Crystal & Space group & Theory & net magnetization [μB/atom] \\
\hline
Ac2CuO4 & I4/mmm & r2SCAN & 0.0 \\
ZrLi2Sb2 & P-3m1 & r2SCAN & 0.0 \\
MnCuKS2 & P4_2/mmc & r2SCAN & 0.0 \\
MgPtC2N2 & P6_3/mmc & r2SCAN & 0.0 \\
Pd4Pt3Cu4 & C2/m & LDA & 0.0 \\
Rh4BaP4 & Cmmm & r2SCAN & 0.0 \\
Cu4SiS4 & I-42m & HSE06 & 0.0 \\
HgMn & Pnma & r2SCAN & 0.0 \\
VLaO4 & Cmcm & r2SCAN & 0.0 \\
Eu2O5C & Cmcm & r2SCAN & 1.5 \\
MnAcGe & Pnma & r2SCAN & 0.0 \\
CuSr2O3 & Immm & r2SCAN & 0.0 \\
WCs2O4 & Pnma & HSE06 & 0.0 \\
HgK4As2 & R-3m & PBE & 0.0 \\
Ca2NH & Fd-3m & r2SCAN & 0.0 \\
RuTa3 & Pm-3n & r2SCAN & 0.0 \\